Computed values

a-SiO$_{2}$ (4.1 OH/nm²), band of the rock of CH2 bonded to C and N (mixed with the rock of CH3 bonded to C; one mode per cell) at the reacting site before the step (O)2Hf(NEtMe)2* + H2O → (O)2Hf(NEtMe)(OH)* + HNEtMe (earlier: Hf(NEtMe)4 binds at O-H and loses NEtMe as HNEtMe, then the grafted group loses NEtMe as HNEtMe to another O-H), A$_{cell}$ = 1.5 nm²; DFT-PBEsol (remark: not checked against measurements; one small patch, and a learned potential made the glass); absolute IR intensity A per cell (E-field perpendicular to the surface): 0.5 km/mol